Computed values

r2SCAN+rVV10 gives a neutral C atom on Si's site in clean Si(001)-2×1, strained by −1.5% in its plane (2.29 nm² cell) a mean length of the C atom's bonds to the host (in the top atomic layer) of 1.84 Å, a mean length of the C atom's bonds to the host (in the second atomic layer) of 1.97 Å, a mean length of the C atom's bonds to the host (in the third atomic layer (between the dimer rows)) of 2.00 Å, a mean length of the C atom's bonds to the host (in the third atomic layer (under a dimer row)) of 1.95 Å, a mean length of the C atom's bonds to the host (in the fourth atomic layer (between the dimer rows)) of 2.01 Å and a mean length of the C atom's bonds to the host (in the fourth atomic layer (under a dimer row)) of 1.96 Å.
r2SCAN predicts that a Ga atom (bonded to 4 O; to 5 O without the defect; 2.37 Å from the defect) at an O vacancy holding one H (charge -1; as H on metal; the missing O was bonded to 1 In, 2 Ga and 1 Zn; nearest metals Zn at 1.8 Å, In at 2.2 Å, Ga at 2.4 Å, Ga at 3.1 Å and Zn at 3.4 Å) in a-InGaZnO (In:Ga:Zn = 1:2:1) (remark: not checked against measurements; a learned potential made the glass; it may ionize in a larger cell; metals trap two of the electrons, and in HSE06 such forms are almost never as stable as charge +1; without the cell's charged background, about 0.2 eV higher per unit of positive charge; with the core hole its sign may differ) has a ΔEB(Ga 1s, initial state) with respect to the pristine-film Ga average of 0.14 eV and an initial-state contribution to the Ga 1s binding energy shift, referenced to the same atom with no defect present of 0.23 eV.
r2SCAN ΔSCF on r2SCAN+rVV10 geometries predicts that a surface O atom (bonded to Si; accepting an H bond from N, accepting an H bond from O; level with the adsorbate-free surface's top heavy atom) beside reacted Zr(NEtMe)4 (turned into C12H34N4Zr (with H2 from the slab, on O)) on (101) surface of α-cristobalite SiO2 with a single-silanol density of 4.9 nm⁻² (coverage 0.61 per nm²) (remark: its lab check passed, but had no case like this; other products may be lower) has an O 1s binding energy (referenced to the vacuum level of the adsorbate-free surface, calibrated to one measured line) of 535.01 eV, a XPS chemical shift of O 1s from the substrate component of -2.97 eV, a ΔBE_initial(O 1s) vs. substrate peak of -2.30 eV and a final-state component of the O 1s CLS (referenced to the substrate line) of -0.67 eV.
r2SCAN gives an In atom (bonded to 6 O; 3.32 Å from the defect) at interstitial H (charge +1; as a hydroxyl; nearest metals Ga at 2.4 Å, In at 2.5 Å, Ga at 2.5 Å, In at 2.6 Å and In at 3.3 Å) in amorphous In-Ga oxide (In:Ga = 3:1) (remark: not checked against measurements; a learned potential made the glass; without the cell's charged background, about 0.2 eV higher per unit of positive charge; with the core hole its sign may differ) a ΔEB(In 1s, initial state) with respect to the pristine-film In average of -0.38 eV and an initial-state contribution to the In 1s binding energy shift, referenced to the same atom with no defect present of 0.06 eV.
r2SCAN+rVV10 predicts that a (10-10)-cut slab of B4 (wurtzite, P63mc) ZnO with 6 cationic layers and vacuum on both sides (2×1 cell, with 2 × (O replaced by 2 F) on each face per 34 Å² cell) (remark: not checked against measurements) has a relative change in interlayer spacing from the bulk value for cation layers 1 and 2 (layer 1 at the surface, mean of the two faces) of 9.5 %, a relative change in interlayer spacing from the bulk value for cation layers 2 and 3 (layer 1 at the surface, mean of the two faces) of -0.3 % and a relative change in interlayer spacing from the bulk value for cation layers 3 and 4 (layer 1 at the surface, mean of the two faces) of 0.0 %.
r2SCAN-D4//ωB97X-D3(BJ) predicts that the SbBr⁺ + O + 2e⁻ channel in electron ionization of gaseous SbOBr (remark: not checked against measurements) has a reaction threshold energy from thermochemistry at 0 K of 12.78 eV.
r2SCAN on HSE06 geometries predicts that a vacant Ga site (VGa) in wurtzite GaN (space group P6_3mc, #186) (charge 0, spin 3/2, about C3v symmetry, nucleus: N with 4 Ga at 1.94 to 1.96 Å, 3.03 Å from the atom with the most spin, mean of 9 alike) has a ¹⁴N nuclear quadrupole coupling constant of 0.10 MHz and a N↑ − N↓ in the atom's Voronoi cell of 0.036 electrons.
HSE06 on r2SCAN geometries predicts that an O atom (bonded to 4 Zn; 3.07 Å from the defect) at an O vacancy holding one H (charge -1; as H on metal; the missing O was bonded to 1 Ga and 3 Zn; nearest metals Zn at 1.4 Å, Zn at 1.4 Å, Zn at 1.6 Å, Zn at 3.4 Å and Zn at 3.4 Å) in a-InGaZnO (In:Ga:Zn = 1:3:6) (remark: such values missed their lab check; a learned potential made the glass; metals trap two of the electrons, and in HSE06 such forms are almost never as stable as charge +1; the sign means little, as η is near 1) has an electric quadrupole coupling constant C_Q of the O-17 nucleus of 2.19 MHz.